InGaAs$_2$ (C222) by DSH => computed widest gap near the Fermi level 0.929 eV, computed gap between filled and empty levels 0.929 eV [experiment: Ga0.5In0.5As (alloy, F-43m): band gap = 0.72 eV (polycrystal, 300 K, direct, n = 5e16 to 2.5e18 cm-3, photoconductivity)]
In$_5$Ga$_2$As$_7$ (R3m) by HSE06 hybrid DFT => computed widest gap near the Fermi level 0.395 eV, computed gap between filled and empty levels 0.395 eV
Si$_5$CGe$_4$ (I$\bar{4}$) by HSEsol => computed widest gap near the Fermi level 1.114 eV, computed gap between filled and empty levels 1.114 eV
Ga$_4$Al$_3$As$_4$Sb$_3$ (P1), tin incorporated on the arsenic sublattice (site 3 of 4), 1/8 substitution by HSE06 hybrid DFT => computed widest gap near the Fermi level 0.817 eV, computed gap between filled and empty levels 0.000 eV